DFT results

Ta_Mo in free-standing monolayer Janus 2H-MoSSe by r²SCAN+rVV10 (remark: such values missed their lab check) -> trap level E_t − E_v (+/0) -0.24 eV, trap depth E_c − E_t (+/0) 1.91 eV, vacuum-referenced (+1/0) charge transition level -6.12 eV, trap level E_t − E_v (0/−) 0.52 eV, trap depth E_c − E_t (0/−) 1.14 eV, vacuum-referenced (0/-1) charge transition level -5.36 eV
a-Si3N4 with 4.3 NH2/nm² and 4.3 NH/nm², reaction Mo(CO)6 → MoC6O6(NH2)* (in which the surface's Si-N bond parts, with what it took from the surface in brackets) at a full inhibitor layer of butanal (bound by butanal → C4H8O*; 0.9 per nm²), 1.16 nm² cell, gas at 10 Pa by transition-state theory on r²SCAN+rVV10 (remark: not checked against measurements; from a constrained structure, not a true saddle; its edge-sharing tetrahedra may be unusually reactive; one patch of a glass that a learned potential made; the product can fall back, so it assumes a further step that takes 1 s; the slab has a lower form; with estimated vibrations) -> log10 of the net rate per site in s⁻¹ at 150 °C, for this reaction in the absence of competing ones -11.5, log10 of the net rate per site in s⁻¹ at 250 °C, for this reaction in the absence of competing ones -9.4, log10 of the net rate per site in s⁻¹ at 350 °C, for this reaction in the absence of competing ones -9.4
GaCl3 on mono-Cl-terminated Si(100)-(2×1), both dimer atoms carrying one Cl each, coverage 0.85 per nm², intact by HSE06-D3//r²SCAN+rVV10 (remark: not checked against measurements; counts from the monomer, though the vapour can be largely dimers) -> E_ad (negative values indicate attraction to the surface) -0.48 eV
Cu(100) with 1.0 Cl per nm² on its terrace, etch step *Cu + *Cl → CuCl(g) (the Cu is an adatom, and takes Cl from the terrace), 1.01 nm² cell by rev-vdW-DF2//r²SCAN+rVV10 (remark: not checked against measurements) -> ΔE to the separated products 2.81 eV, reaction energy to the adsorbed products, before desorption 0.11 eV, product desorption energy 2.69 eV